Simulation summary

1. gaseous RhH2F⁺, quartet, rearranged, cation of: fluorodihydridorhodium: ωB97X-D3(BJ) (remark: a ground state's spin is unsure) shortest d(Rh–H) 1.945 Å, r(Rh-F) 1.819 Å
2. the gas-phase dissociative electron attachment e⁻ + IrCp(CO)(OH2) → Ir(CO)(OH2) + Cp⁻: B2GP-PLYP-D3(BJ)//ωB97X-D3(BJ) (remark: not checked against measurements) 0 K thermochemical threshold energy 1.20 eV
3. gas-phase dissociative electron attachment e⁻ + Ta(OEt)4 → Ta(OEt)3⁻ + OEt: ωB97M-V//ωB97X-D3(BJ) (remark: not checked against measurements; a structure keeps a stray imaginary mode) 0 K thermochemical threshold energy 4.14 eV
4. metallic rhodium (space group No. 225), Ni impurity on the (111) surface, Ni substituting for an edge Rh atom of the close-packed B-type step (triangular microfacet) on unreconstructed vicinal (332), terrace width 12.3 Å, one Ni per 8.0 Å of step: LDA on rescaled PBEsol geometries Ni magnetic moment 0.0 μB
5. gaseous GaC2H9N2 in the saturated vapor over solid Ga2(C2H7N2)2H4 (C2H7N2 has SMILES CN(C)[NH-]), molecular crystal, space group Cc, 2 formula units per primitive cell: PBE0-D4//rev-vdW-DF2 (remark: the same calculation in rev-vdW-DF2 missed its lab check on differences between like compounds; melting and decomposition are ignored; this method overstates metal-organics' vapor pressures, on average over tenfold) vapour-phase mole fraction at the temperature where the vapour pressure reaches 1 Torr 9.1e-07
6. gas-phase reaction CH3N(CH3)CHCHN(CH3)CH3 → 2 CH3N(CH)CH3: a collision-limit estimate on ωB97M-V//PBE0-D3(BJ) with Lindemann falloff (remark: not checked against measurements) log k upper limit (base 10, k in s⁻¹) at 300 °C and 100 Pa N2 -12.4
7. beryllium (space group No. 194), (0001) lamella of four cubic-stacked layers, both interfaces combined: PBEsol on r2SCAN geometries (remark: not checked against measurements) planar fault energy 1074 mJ/m²
8. gas-phase reaction GeMe3(OtBu) → GeMe2(OtBu) + Me: a collision-limit estimate on PBE0-D3(BJ) (remark: not checked against measurements) log10 of an upper bound on the high-pressure rate constant in s⁻¹ at 200 °C -16.7, log10 of an upper bound on the high-pressure rate constant in s⁻¹ at 300 °C -10.6, log10 of an upper bound on the high-pressure rate constant in s⁻¹ at 400 °C -6.3
9. NH2/NH-terminated amorphous Si3N4 (4.3 NH2/nm², 4.3 NH/nm²), reaction Mo(CO)6 → MoC6O6(NH2)* (in which the surface's Si-N bond parts, with what it took from the surface in brackets) at a full inhibitor layer of butyltrihydroxysilane (bound by Si(nBu)(OH)3 + NH2* → SiC4H11O3* + NH3; 3.4 per nm²), cell footprint 1.16 nm²: ωB97M-V//r2SCAN+rVV10 (remark: not checked against measurements; from a constrained structure, not a true saddle; its edge-sharing tetrahedra may be unusually reactive; one patch of a glass that a learned potential made; the slab has a lower form) transition-state energy relative to the separated reactants 3.85 eV, barrier height measured from the adsorbed state 4.41 eV, inhibitor-induced shift in transition-state energy (inhibited minus uninhibited surface, each at its best site) 2.69 eV
10. 3C-carborundum, W at the Si position (W_Si), net charge +2 per defect, number density 1 x 10^20/cm^3, scattering by free charge carriers excluded: HSE06 (partly with r2SCAN force constants) + T-matrix and Boltzmann transport (remark: the same calculation in r2SCAN missed its lab check on dopants that give free carriers; the defect's scattering is probably a little low; from a small supercell, whose images affect the defect strongly) phonon thermal conductivity degradation (T = 300 K) 71 %, additional thermal resistivity at 300 K 4.5 m K/kW
11. gas-phase dissociative ionization e⁻ + Ir(Me-amd)2 → Ir(Me-amd)⁺ + Me-amd + 2 e⁻, Me-amd: N,N'-dimethylacetamidinato: ωB97M-V//ωB97X-D3(BJ) (remark: not checked against measurements) 0 K thermochemical threshold energy 11.01 eV
12. aqueous cleavage of the Si-P bond of SiH2(OH)-PH2 (a cluster model of phosphorus-doped silicon) by HF2⁻, associative pathway, 3 additional explicit waters, etchant concentration 1 mol/L: r2SCAN-D4/SMD//B3LYP-D4 (remark: this method missed its lab check) relative Gibbs energy of the pre-reactive complex (25 °C, separated reactants as zero) 13.2 kJ mol⁻¹, free energy ΔG of the reaction intermediate referenced to infinitely separated reactants (adduct, 25 °C) 28.9 kJ mol⁻¹, free-energy change from the separated reactants to the second transition state (Si–P bond scission accompanied by hydrogen transfer) at 25 °C 26.5 kJ mol⁻¹, Gibbs energy ΔG of the post-reactive complex relative to the reactants at infinite separation (25 °C) -75.1 kJ mol⁻¹